First-principles data

| Crystal | System | Functional | Remark | Eth (thermochemical, 0 K) [eV] |
|---|---|---|---|---|
| gas-phase dissociative ionization e⁻ + AlH2(NEtMe2) → AlH(NEtMe2) + H⁺ + 2 e⁻ | - | CCSD(T)//ωB97X-D3(BJ) | not checked against measurements | 16.10 |
| gas-phase reaction e + W(CO)5(OH2) → CO⁺ + W(CO)4(OH2) + 2e | - | r2SCAN-D4//ωB97X-D3(BJ) | not checked against measurements | 15.69 |
| the gas-phase dissociative ionization e⁻ + SbH2Et → SbH2⁺ + C2H5 + 2 e⁻ | - | PBE0-D3(BJ)//ωB97X-D3(BJ) | not checked against measurements | 10.94 |
| e + GeH2I → H + GeHI+ + 2e (dissociative ionization, gas phase) | - | B2GP-PLYP-D3(BJ)//ωB97X-D3(BJ) | not checked against measurements | 10.73 |
| gas-phase ion-pair formation e⁻ + SiCl3(dmae) → SiCl2(dmae)⁺ + Cl⁻ + e⁻ | dmae: 2-dimethylaminoethoxo | ωB97M-V//ωB97X-D3(BJ) | not checked against measurements | 5.73 |
| gas-phase dissociative ionization e⁻ + Mo(NtBu)2(NMe2)2 → Mo(NtBu)2(NMe2)⁺ + NMe2 + 2 e⁻ | - | B2GP-PLYP-D3(BJ)//ωB97X-D3(BJ) | not checked against measurements | 9.39 |
| the gas-phase dissociative electron attachment e⁻ + SiMe(OMe)2 → SiMe(OMe)⁻ + OCH3 | - | r2SCAN-D4//ωB97X-D3(BJ) | not checked against measurements | 3.09 |
| gas-phase dissociative electron attachment e⁻ + Zr(NMe2)2(OH)2 → Zr(NMe2)2(OH)⁻ + OH | - | ωB97M-V//ωB97X-D3(BJ) | not checked against measurements | 5.30 |
| the gas-phase ion-pair formation e⁻ + C2HCl3 → CCl2CH⁺ (rearranged) + Cl⁻ + e⁻ | parent molecule: trichloroethylene | PBE0-D3(BJ)//ωB97X-D3(BJ) | not checked against measurements | 8.96 |
| reaction RhO2(g) + e⁻ → RhO(g) + O⁻(g) | - | PBE0-D3(BJ)//ωB97X-D3(BJ) | not checked against measurements | 2.56 |
| the gas-phase ion-pair formation e⁻ + CH2(SiH3)2 → SiH3CHSiH3⁺ (rearranged) + H⁻ + e⁻ | parent molecule: 1,3-disilapropane | ωB97M-V//ωB97X-D3(BJ) | not checked against measurements | 9.68 |
| gas-phase dissociative electron attachment e⁻ + Si(tBu)Cl3 → SiCl3 + tBu⁻ | - | ωB97M-V//ωB97X-D3(BJ) | not checked against measurements | 3.87 |
| the gas-phase dissociative ionization e⁻ + BrO2 → BrO + O⁺ + 2 e⁻ | - | CCSD(T)//ωB97X-D3(BJ) | not checked against measurements | 15.59 |
| process e⁻ + Ir(C2H4) → Ir⁻ + C2H4 (DEA, gas phase) | - | PBE0-D3(BJ)//ωB97X-D3(BJ) | not checked against measurements | 0.63 |
| gas-phase reaction e + AgCl(N2) → N2⁺ + AgCl + 2e | - | CCSD(T)//ωB97X-D3(BJ) | not checked against measurements | 16.10 |
| the gas-phase dissociative ionization e⁻ + allyl → C2H3 + CH2⁺ + 2 e⁻ | parent molecule: allyl radical | r2SCAN-D4//ωB97X-D3(BJ) | not checked against measurements | 15.75 |
| the gas-phase dissociative electron attachment e⁻ + CHClI → CHCl + I⁻ | - | ωB97M-V//ωB97X-D3(BJ) | not checked against measurements; a ground state's spin is unsure | -0.68 |
| the gas-phase dissociative ionization e⁻ + SnHMe3 → SnMe3 + H⁺ + 2 e⁻ | - | r2SCAN-D4//ωB97X-D3(BJ) | not checked against measurements | 16.72 |
| gas-phase dissociative electron attachment e⁻ + GeCl2(OtBu) → GeCl(OtBu) + Cl⁻ | - | B2GP-PLYP-D3(BJ)//ωB97X-D3(BJ) | not checked against measurements | -1.65 |
| gas-phase DEA reaction ZnBrI + e⁻ → ZnBr⁻ + I | - | B2GP-PLYP-D3(BJ)//ωB97X-D3(BJ) | not checked against measurements | 1.01 |
| Ir⁺ + O2CH + 2e⁻ product channel in the electron ionization of gas-phase Ir(O2CH) | - | CCSD(T)//ωB97X-D3(BJ) | not checked against measurements; a ground state's spin is unsure | 11.97 |
| gas-phase dissociative ionization e⁻ + CoMe → Co⁺ + CH3 + 2 e⁻ | - | ωB97M-V//ωB97X-D3(BJ) | not checked against measurements; the double hybrid and the other functionals disagree | 9.86 |
| the gas-phase dissociative electron attachment e⁻ + SnMe → Sn + CH3⁻ | - | PBE0-D3(BJ)//ωB97X-D3(BJ) | not checked against measurements; an atom's spin-orbit lowering may be too small | 2.30 |
| dissociative electron capture by gaseous C2F5Br to form the CF2Br⁻ anion and neutral CF3 | parent molecule: bromopentafluoroethane | ωB97M-V//ωB97X-D3(BJ) | not checked against measurements | 1.67 |
| the gas-phase dissociative electron attachment e⁻ + TiCpMe → TiMe + Cp⁻ | - | B2GP-PLYP-D3(BJ)//ωB97X-D3(BJ) | not checked against measurements | 2.61 |
| the gas-phase ion-pair formation e⁻ + RhF(OH) → Rh(OH)⁺ + F⁻ + e⁻ | - | B2GP-PLYP-D3(BJ)//ωB97X-D3(BJ) | not checked against measurements; a ground state's spin is unsure | 9.38 |
| gas-phase dissociative electron attachment e⁻ + TaF5(PMe3) → TaF4(PMe3)⁻ (as loosely held pieces) + F | - | PBE0-D3(BJ)//ωB97X-D3(BJ) | not checked against measurements | 5.13 |
| the gas-phase dissociative ionization e⁻ + WO2I → WOI⁺ + O + 2 e⁻ | - | CCSD(T)//ωB97X-D3(BJ) | not checked against measurements; some of this molecule's thresholds have a large triples correction | 15.28 |
| the gas-phase dissociative ionization e⁻ + InMe2(NH2) → InMe2⁺ + NH2 + 2 e⁻ | - | PBE0-D3(BJ)//ωB97X-D3(BJ) | not checked against measurements | 8.95 |
| the gas-phase dissociative electron attachment e⁻ + S2F2 → SSF + F⁻ | parent molecule: disulfur difluoride | ωB97M-V//ωB97X-D3(BJ) | not checked against measurements | -0.11 |
| gas-phase dissociative ionization e⁻ + NHEt → C2H5⁺ + NH + 2 e⁻ | parent molecule: ethylaminyl radical | B2GP-PLYP-D3(BJ)//ωB97X-D3(BJ) | not checked against measurements | 11.34 |
| gas-phase ion-pair formation e⁻ + SnCl(OEt) → SnCl⁻ + OEt⁺ (rearranged) + e⁻ | - | PBE0-D3(BJ)//ωB97X-D3(BJ) | not checked against measurements | 8.29 |